Q: What does PBEsol give for Ti2TaNbN4 in P2/m (P = 8 GPa)?
A: The D(E) averaged from about 0.2 eV below to about 0.2 eV above EF is 0.424 states/eV per atom.

Q: What does r2SCAN give for ZrTiSi4 in F222 (+2.4% biaxial strain in the (001) plane)?
A: The D(E) averaged from about 0.2 eV below to about 0.2 eV above EF is 0.342 states/eV per atom.

Task: estimate the LDA result for LiCaAlP2 in Pmmm.
Answer: D(E) averaged from about 0.2 eV below to about 0.2 eV above EF 0.453 states/eV per atom

Q: What does RPBE give for TiV4Mo in F-43m?
A: The D(E) averaged from about 0.2 eV below to about 0.2 eV above EF is 1.360 states/eV per atom.

Q: What does SCAN give for rutile-type tungsten dioxide?
A: The D(E) averaged from about 0.2 eV below to about 0.2 eV above EF is 0.243 states/eV per atom.

Q: What does PBE give for NiPt3Si4 in Pm (+3% biaxial strain in the (100) plane)?
A: The D(E) averaged from about 0.2 eV below to about 0.2 eV above EF is 0.331 states/eV per atom, the strain energy per atom is 21.83 meV per atom and the mean in-plane stress (negative in compression) is 7.285 GPa.

Q: What does LAK give for CaPd2Si2 in I4/mmm (constrained to the YPd2Si2 lattice)?
A: The D(E) averaged from about 0.2 eV below to about 0.2 eV above EF is 0.520 states/eV per atom.

Q: What does r2SCAN give for LaPb3 in Pm-3m (constrained to the LaSn3 lattice) (remark: doubtful)?
A: The D(E) averaged from about 0.2 eV below to about 0.2 eV above EF is 0.603 states/eV per atom and the average electron speed at the Fermi level is 5.826 10⁵ m/s.

Task: estimate the PBE result for MnGeS3 in R3 (remark: not the ground state).
Answer: D(E) averaged from about 0.2 eV below to about 0.2 eV above EF 0.574 states/eV per atom and highest spin magnetic moment among all atomic sites 2.476 Bohr magnetons

Q: What does SCAN give for TiRhAl2 in R-3m?
A: The D(E) averaged from about 0.2 eV below to about 0.2 eV above EF is 0.936 states/eV per atom and the average electron speed at the Fermi level is 3.139 10⁵ m/s.

Q: What does PBEsol give for AuSn8Sb in C222?
A: The D(E) averaged from about 0.2 eV below to about 0.2 eV above EF is 0.471 states/eV per atom.

Task: estimate the PBEsol result for VCr3B3C in Amm2 (-0.8% (001) biaxial strain).
Answer: D(E) averaged from about 0.2 eV below to about 0.2 eV above EF 0.647 states/eV per atom, strain energy per atom 2.356 meV per atom and mean in-plane stress (negative in compression) -5.311 GPa

Task: estimate the LDA result for SrPtGe3 in I4mm.
Answer: D(E) averaged from about 0.2 eV below to about 0.2 eV above EF 0.317 states/eV per atom

Task: estimate the LDA result for NbMoCo4 in F-43m.
Answer: D(E) averaged from about 0.2 eV below to about 0.2 eV above EF 1.793 states/eV per atom

Q: What does PBEsol give for ZrNiSi4 in R-3m (on the lattice of TiNiSi4)?
A: The D(E) averaged from about 0.2 eV below to about 0.2 eV above EF is 0.241 states/eV per atom.

Task: estimate the PBEsol result for dimanganese arsenide in P4/nmm (spin-paired calculation).
Answer: D(E) averaged from about 0.2 eV below to about 0.2 eV above EF 1.113 states/eV per atom and total energy relative to the ferromagnetically initialized calculation 69.42 meV per Mn atom